Computed values

Compound, Space group, System, Theory, Remark, Result
rhombohedral LaAlO3, R-3c, Mg on Al's site next to a vacancy of O, HSE, a level of Mg_Al–v_O may be missing, binding energy (energy cost of separating the pair) for Fermi energy at the valence band edge -0.05 eV; binding energy (energy cost of separating the pair) for Fermi energy at mid-gap 0.44 eV; binding energy (energy cost of separating the pair) for Fermi energy at the conduction band edge 0.11 eV
monoclinic ZrO2, No. 14, Ga_Zr-Ca_Zr pair, HSE, some electrons of Ga_Zr(-3) may be the host's own; a level of Ca_Zr–Ga_Zr may be missing, binding energy (energy cost of separating the pair) for Fermi energy at the conduction band edge -0.14 eV